We ran transition-state theory on HSE06-D3(BJ)//r2SCAN+rVV10 on the etch step (*O)3SiF + HF(g) → (*O)2SiF2 + *OH (HF breaking the Si-O back bond, with a neighbouring group of the surface as the proton's relay) on a-SiO2, surface OH number density = 4.1 per nm² (initial bond lengths at one Si site: Si–F 1.59 Å, Si–O 1.60, 1.63, 1.63 Å, cell area 1.45 nm²) (remark: r2SCAN+rVV10 missed its lab check on barriers; one patch of a glass that a learned potential made; one site of one small amorphous model; the reference surface relaxed to a lower form; the surface is metastable, as it has a lower form) and found that its lg(r/s⁻¹) per free surface site at 25 °C, starting from the gas at a pressure of 1 Torr is -19.2, its lg(r/s⁻¹) per free surface site at 250 °C, starting from the gas at a pressure of 1 Torr is -10.2, its lg(r/s⁻¹) per free surface site at 600 °C, starting from the gas at a pressure of 1 Torr is -5.4, its log10 of the surface reaction rate constant in s⁻¹ at 25 °C, from the adsorbed state is -17.8, its log10 of the surface reaction rate constant in s⁻¹ at 250 °C, from the adsorbed state is -4.9 and its log10 of the surface reaction rate constant in s⁻¹ at 600 °C, from the adsorbed state is 1.9.

When the band of the bend of OH bonded to two Ga (the 3rd highest in wavenumber of 6 such; 2 modes per cell) on (010) facet of beta-phase Ga2O3 hydroxylated to 5.8 terminal and 5.8 bridging OH sites per nm² (lateral cell size 1.4 nm²) is calculated with r2SCAN+rVV10 (remark: such values missed their lab check in r2SCAN+rVV10; noisy force constants), the min. harmonic freq. in the band is 1099 1/cm and the harmonic wave number of the uppermost mode in the band is 1105 1/cm.

We ran scalar-relativistic LDA on an isolated system of one neutral phosphorus atom and one neutral molybdenum atom (unrestricted formalism, lowest electronic state obtained) (remark: unlike r2SCAN's) and found that its twice the total spin projection (2S_z) at 0.2 Å is 1 and its twice the total spin projection (2S_z) at 0.25 Å is 1.

When interstitial B in 4H-SiC (most stable geometry for each charge state) is calculated with DD-r2SCAN (remark: not checked against measurements), the relaxation volume in charge state +3 with the Fermi level at the valence band maximum is 1.5 Å^3, the V_rel (q = +3, EF = CBM) is 3.0 Å^3, the dE_f/dε_∥ ((001) biaxial strain, tension positive, charge state +3, EF = E_VBM) is -150 meV/% and the formation energy change per unit tensile strain under [100] uniaxial stress, q = +3, EF at the valence band maximum is -60 meV/%.

We ran optB88-vdW//r2SCAN+rVV10 on the reaction O-[C6H11]* + HfCl4 → O-HfCl3* + [C6H11]Cl at a full inhibitor layer of 3-hexyne (bound by hexyne + H* → C6H11*; 2.8 per nm²), less one molecule per cell, on native copper oxide modeled as Cu2O(100) with 5.6 bridging OH nm⁻² (lateral cell area: 1.43 nm²) (remark: not checked against measurements; a surface atom is drawn up, over an unknown barrier; other bonds change too) and found that its ΔE, separated reactants → separated products is 1.51 eV.

We ran r2SCAN+rVV10//rev-vdW-DF2 on the elementary step CH3C(C)(CH2)NH2* + * → CH3C(CH2)NH2* + C* on Co(0001) (remark: the same calculation in rev-vdW-DF2 missed its lab check) and found that its ETS − EIS, with the adsorbed reactant as initial state is 0.75 eV.

We ran HSE06 on r2SCAN+rVV10 geometries on a T-phase (P42/nmc) HfO2 (001) film with 6 layers of metal ions and vacuum on both sides (indexed with a = 3.6 Å, b = 3.6 Å, c = 5.2 Å, clean slab biaxially strained by +1.5%) (remark: not checked against measurements; it may have no barrier to the lower form; only metastable) and found that its surface energy σ (mean of both faces, relative to the equally strained crystal) is 1.19 J/m², its energy with respect to strain-free monoclinic bulk (P21/c) is 506.3 meV per cation and its magnitude of the vacuum potential step across the slab is 0.00 eV.

When the entrance-channel complex of the gas-phase RhCl(PF3) + H2O → RhH(OH)Cl(PF3) oxidative addition (triplet state) is calculated with PW6B95-D3(BJ)//ωB97X-D3(BJ) (remark: not checked against measurements), the enthalpy relative to the separated reactants at 298 K is -56.4 kJ mol⁻¹.